Sr₂Pt₃AuSi₄ (P4̄m2); r2SCAN; interband contribution to ε_2 at 3 eV 7.4; interband contribution to ε_2 at 5 eV 6.3
Rh₂IrInB (P4/mmm); r2SCAN; interband contribution to ε_2 at 0.5 eV 17; interband contribution to ε_2 at 0.75 eV 16; interband contribution to ε_2 at 1 eV 18; interband contribution to ε_2 at 1.25 eV 20; interband contribution to ε_2 at 1.5 eV 32; interband contribution to ε_2 at 2 eV 34
Zr₄TiZn (Cmmm); r2SCAN; interband contribution to ε_2 at 0.5 eV 52; interband contribution to ε_2 at 0.75 eV 49; interband contribution to ε_2 at 1 eV 43; interband contribution to ε_2 at 1.25 eV 38; interband contribution to ε_2 at 1.5 eV 34; interband contribution to ε_2 at 2 eV 26
CaInGa₃ (Pmn2₁); r2SCAN; interband contribution to ε_2 at 0.5 eV 39; interband contribution to ε_2 at 0.75 eV 49; interband contribution to ε_2 at 1 eV 42; interband contribution to ε_2 at 1.25 eV 48; interband contribution to ε_2 at 1.5 eV 46; interband contribution to ε_2 at 2 eV 37
BaFe3Ge2 (P63/mmc); r2SCAN; interband contribution to ε_2 at 0.5 eV 62; interband contribution to ε_2 at 0.75 eV 44; interband contribution to ε_2 at 1 eV 25; interband contribution to ε_2 at 1.25 eV 17; interband contribution to ε_2 at 1.5 eV 17; interband contribution to ε_2 at 2 eV 13
PaHSeBr (R3m); r2SCAN+rVV10; interband contribution to ε_2 at 0.5 eV 5.8; interband contribution to ε_2 at 0.75 eV 3.0; interband contribution to ε_2 at 1 eV 2.0; interband contribution to ε_2 at 1.25 eV 1.5; interband contribution to ε_2 at 1.5 eV 1.0; interband contribution to ε_2 at 2 eV 0.14
Hg₂(HF₂)F₄ (C2/m); r2SCAN; interband contribution to ε_2 at 3 eV 1.3; interband contribution to ε_2 at 5 eV 1.6
SmRhIn (P-62m); r2SCAN; interband contribution to ε_2 at 0.5 eV 102; interband contribution to ε_2 at 0.75 eV 61; interband contribution to ε_2 at 1 eV 32; interband contribution to ε_2 at 1.25 eV 27; interband contribution to ε_2 at 1.5 eV 17; interband contribution to ε_2 at 2 eV 16
Sc₂Co₂Si (Immm); r2SCAN; interband contribution to ε_2 at 0.5 eV 37; interband contribution to ε_2 at 0.75 eV 34; interband contribution to ε_2 at 1 eV 32; interband contribution to ε_2 at 1.25 eV 26; interband contribution to ε_2 at 1.5 eV 23; interband contribution to ε_2 at 2 eV 21
YCuZn (P6̄2m); r2SCAN; interband contribution to ε_2 at 0.5 eV 88; interband contribution to ε_2 at 0.75 eV 57; interband contribution to ε_2 at 1 eV 33; interband contribution to ε_2 at 1.25 eV 18; interband contribution to ε_2 at 1.5 eV 14; interband contribution to ε_2 at 2 eV 14
CaCo₃Si₂ (P6/mmm); r2SCAN; interband contribution to ε_2 at 0.5 eV 80; interband contribution to ε_2 at 0.75 eV 50; interband contribution to ε_2 at 1 eV 35; interband contribution to ε_2 at 1.25 eV 22; interband contribution to ε_2 at 1.5 eV 17; interband contribution to ε_2 at 2 eV 12
MnZn2Ga (P4/mmm); r2SCAN; interband contribution to ε_2 at 3 eV 11; interband contribution to ε_2 at 5 eV 11
SrAg₆In₆ (Immm); r2SCAN; interband contribution to ε_2 at 0.5 eV 80; interband contribution to ε_2 at 0.75 eV 71; interband contribution to ε_2 at 1 eV 64; interband contribution to ε_2 at 1.25 eV 46; interband contribution to ε_2 at 1.5 eV 37; interband contribution to ε_2 at 2 eV 21
La₂IrZn (P2₁/m); r2SCAN; interband contribution to ε_2 at 0.5 eV 84; interband contribution to ε_2 at 0.75 eV 46; interband contribution to ε_2 at 1 eV 34; interband contribution to ε_2 at 1.25 eV 26; interband contribution to ε_2 at 1.5 eV 18; interband contribution to ε_2 at 2 eV 13
La₂Ni₂GeP (P6̄m2); r2SCAN; interband contribution to ε_2 at 0.5 eV 43; interband contribution to ε_2 at 0.75 eV 39; interband contribution to ε_2 at 1 eV 35; interband contribution to ε_2 at 1.25 eV 17; interband contribution to ε_2 at 1.5 eV 15; interband contribution to ε_2 at 2 eV 15
Al₄Si (I4/m); r2SCAN; interband contribution to ε_2 at 0.5 eV 197; interband contribution to ε_2 at 0.75 eV 127; interband contribution to ε_2 at 1 eV 53; interband contribution to ε_2 at 1.25 eV 32; interband contribution to ε_2 at 1.5 eV 29; interband contribution to ε_2 at 2 eV 31
Ti₃PO₂ (P3̄m1); r2SCAN; interband contribution to ε_2 at 3 eV 6.5; interband contribution to ε_2 at 5 eV 4.6
Sc₃IrAg₂ (Cmmm); r2SCAN; interband contribution to ε_2 at 3 eV 8.6; interband contribution to ε_2 at 5 eV 7.9
Ba4LaSn3O12 (Im-3m); r2SCAN; interband contribution to ε_2 at 0.5 eV 3.0; interband contribution to ε_2 at 0.75 eV 2.7; interband contribution to ε_2 at 1 eV 0.64; interband contribution to ε_2 at 1.25 eV 0.55; interband contribution to ε_2 at 1.5 eV 0.51; interband contribution to ε_2 at 2 eV 0.18
La₂NiZn₃Ga₄ (P4̄m2); r2SCAN; interband contribution to ε_2 at 3 eV 13; interband contribution to ε_2 at 5 eV 8.2
Sr₃Cu₂In₃ (C2/m); r2SCAN; interband contribution to ε_2 at 0.5 eV 74; interband contribution to ε_2 at 0.75 eV 40; interband contribution to ε_2 at 1 eV 26; interband contribution to ε_2 at 1.25 eV 24; interband contribution to ε_2 at 1.5 eV 17; interband contribution to ε_2 at 2 eV 12
MgIr₄Si₆ (I4̄2m); r2SCAN; interband contribution to ε_2 at 3 eV 8.3; interband contribution to ε_2 at 5 eV 13
AuSb₂S₂ (P2₁/m); r2SCAN+rVV10; interband contribution to ε_2 at 0.5 eV 1.6; interband contribution to ε_2 at 0.75 eV 0.92; interband contribution to ε_2 at 1 eV 4.3; interband contribution to ε_2 at 1.25 eV 17; interband contribution to ε_2 at 1.5 eV 16; interband contribution to ε_2 at 2 eV 9.8
Pd₄Pt (R3̄m); r2SCAN; interband contribution to ε_2 at 0.5 eV 71; interband contribution to ε_2 at 0.75 eV 52; interband contribution to ε_2 at 1 eV 42; interband contribution to ε_2 at 1.25 eV 35; interband contribution to ε_2 at 1.5 eV 30; interband contribution to ε_2 at 2 eV 18